compound  space group  method  computed band gap [eV]
HgZnH3F  Amm2, #38  HSE06  2.46